Simulation summary

TiAsH (space group F-43m, cubic) by BLYP -> volume 17 Å³/atom
MgCuTeF (space group P4/nmm, tetragonal) by HSE06 -> computed band gap 0.9 eV
ZrPtPd2 (space group P4/mmm, tetragonal) by PBEsol -> resistivity times mean free path, ρλ (mean over directions) 44.97 10⁻¹⁶ Ω m², resistivity times mean free path, ρλ (in the basal plane) 42.15 10⁻¹⁶ Ω m², resistivity times mean free path, ρλ (along c) 51.92 10⁻¹⁶ Ω m², Poisson's ratio (Hill average) 0.302, longitudinal speed of sound in a polycrystal 5.116 km/s, transverse speed of sound in a polycrystal 2.724 km/s
Mg2Si2P3As (space group C2, monoclinic) by PBEsol -> computed smallest direct gap 1.103 eV
BaPtSn2 (space group R-3m, rhombohedral) by PBEsol -> bulk modulus 61 GPa
Na2GeN2 (space group I4/mmm, tetragonal), -1.5% biaxial strain in the (100) plane by SOGGA (remark: without LO-TO splitting) -> highest zone-center phonon frequency 971 cm-1
Be4CdZn3S8 (space group P3m1, trigonal) by PBEsol+D3(BJ) -> hole mass (harmonic mean over directions) 0.727 m_e
Mo6RuAl (space group Pm-3, cubic) by OFR2 (remark: doubtful: the average over energy may be far from the value at the Fermi level itself, and can even change the other way) -> density of states within about 0.2 eV of the Fermi level 1.251 states/eV per atom
Al4P2AsSb (space group Amm2, orthorhombic), -1.5% biaxial strain in the (001) plane by HSE06 -> computed band gap 0.9 eV
Zr2C (space group P-3m1, trigonal) by AM05 -> volume 17 Å³/atom
Na2HgBi (space group Cmcm, orthorhombic) by SevenNet-0 (machine-learned potential) (remark: doubtful: it relaxed to a cell whose proportions differ from the given one's by over 8%; without LO-TO splitting) -> highest zone-center phonon frequency 130 cm-1
CsSrCO3F (space group P-6m2, hexagonal), +1.5% biaxial strain in the (11-20) plane, other dimensions held by r²SCAN+D3(BJ)-ATM -> lowest optical phonon at the zone centre (negative if imaginary) 86.26 cm⁻¹, mean electronic relative permittivity 2.420, long-wavelength refractive index (mean over directions) 1.556
TaW4Ru (space group P-3m1, trigonal) by r²SCAN -> resistivity times mean free path, ρλ (along c) 7.925 10⁻¹⁶ Ω m²
Ag2Pb2Se3 (space group C2/m, monoclinic) by r²SCAN+SOC (remark: doubtful: the gap is so narrow that the bands may be inverted) -> hole mass (harmonic mean over directions) 0.380 m_e
Mg2Zn3O5 (space group I-4m2, tetragonal), -3% biaxial strain in the (001) plane by rigid-ion Morse (force field) -> energy relative to the unstrained cell 5.747 meV/atom, mean in-plane stress, positive in tension -2.779 GPa
CdB2GeO6 (space group R-3, rhombohedral) by PBEsol -> volume 10 Å³/atom